DFT results

When a neutral fluorine-site vacancy (V_F) (10-fold site) in beta1-K2ThF6 (27-atom cell) is calculated with hybrid DFT (HSE06), the calculated largest energy gap near the Fermi level is 6.493 eV, the calculated HOMO-LUMO gap is 1.784 eV, the total magnetization of the cell is 1 μB and the largest single-site spin moment (m_max) is 0.095 μB.
When Si substituting for P in RbAlPH (P63mc) (1 in 18) is calculated with DD-RSH-CAM, the calculated largest energy gap near the Fermi level is 2.130 eV, the calculated HOMO-LUMO gap is 2.130 eV, the total magnetization of the cell is 1 μB and the largest single-site spin moment (m_max) is 0.326 μB.
We ran DSH on Fe substituting for Ni (site 1 of 2) in Ni3Se4O10Cl2 (C2/m) (11.1% Fe) (remark: not the ground state) and found that its calculated largest energy gap near the Fermi level is 4.965 eV, its calculated HOMO-LUMO gap is 4.965 eV, its total magnetization of the cell is 20 μB and its largest single-site spin moment (m_max) is 3.713 μB.
When bromine replacing selenium (Br_Se) (next to 2 Hf and 1 Ti) in Hf3TiS5Se3 (Cm) (1 in 9) is calculated with r²SCAN+D3(BJ)-ATM, the calculated largest energy gap near the Fermi level is 0.776 eV and the calculated HOMO-LUMO gap is 0.000 eV.
When a neutral interstitial copper atom (Cu_i) in monoclinic barium carbonate (40-atom cell) is calculated with PBE0, the calculated largest energy gap near the Fermi level is 2.626 eV, the calculated HOMO-LUMO gap is 2.244 eV, the total magnetization of the cell is 1 μB and the largest single-site spin moment (m_max) is 0.311 μB.
We ran hybrid DFT (HSE06) on thallium replacing cadmium (Tl_Cd) in MgCdHg2Se4 (I-42m) (1 in 4) and found that its calculated largest energy gap near the Fermi level is 0.654 eV and its calculated HOMO-LUMO gap is 0.000 eV.
When Al2BP2As (P3m1) is calculated with DFT (LDA), the calculated largest energy gap near the Fermi level is 0.959 eV and the calculated HOMO-LUMO gap is 0.959 eV.
When a neutral indium-site vacancy (V_In) (site 1 of 2) in YScIn2N4 (P2/m) (32-atom cell) is calculated with rev-vdW-DF2 (remark: doubtful: the moment doesn't fit the electron count, so bands are partly filled on this k-mesh), the calculated largest energy gap near the Fermi level is 1.443 eV and the calculated HOMO-LUMO gap is 0.000 eV.
We ran optB88-vdW on a neutral oxygen-site vacancy (V_O) (next to 1 Bi, 1 Ir and 1 Sc) in Sc2IrBiO8 (Cmmm) (24-atom cell) (remark: not the ground state; doubtful: the moment doesn't fit the electron count, so bands are partly filled on this k-mesh) and found that its calculated largest energy gap near the Fermi level is 0.906 eV and its calculated HOMO-LUMO gap is 0.000 eV.
We ran r²SCAN+rVV10 on P substituting for Se (site 1 of 2) in CdSe (Pmmn) (1 in 12) and found that its calculated largest energy gap near the Fermi level is 0.989 eV and its calculated HOMO-LUMO gap is 0.000 eV. In the lab, undoped CdSe (hexagonal, P63mc) shows a band gap of 1.75 eV.
We ran DFT (r2SCAN) on a neutral selenium-site vacancy (V_Se) (site 2 of 3) in tin sesquiselenide (Cc) (30-atom cell) and found that its calculated largest energy gap near the Fermi level is 0.961 eV and its calculated HOMO-LUMO gap is 0.961 eV.
When silver replacing cadmium (Ag_Cd) in CdCrF6 (R-3) (1 in 4) is calculated with hybrid DFT (HSE06) (remark: doubtful), the calculated largest energy gap near the Fermi level is 1.462 eV, the calculated HOMO-LUMO gap is 1.401 eV, the total magnetization of the cell is 3 μB and the largest single-site spin moment (m_max) is 1.931 μB.